Q: What does r2SCAN meta-GGA give for the Σ3 (111)[1-10] symmetric tilt grain boundary in L12 Al3Sc (uniaxial strain normal to the GB at 0 K (transverse lattice clamped), 40-site supercell, 5.8 Å minimum lateral extent, 12 Å between boundaries, 450 eV cutoff, strain measured from the clean bicrystal)?
A: The most-elongated Al-Al bond distance at a strain of 0% is 2.85 Å, the distance from the center of the largest void to the nearest nucleus at 0% strain is 2.0 Å, the distance from the center of the largest void to the nearest nucleus at 24% strain is 2.6 Å and the greatest lateral slip between neighboring atoms at 24% applied strain is 0.2 Å.